| crystal | symmetry | theory | magnetization M [μB/atom] |
|---|---|---|---|
| A15 Nb3Sn | Pm-3n | DFT (PBEsol) | 0.0 |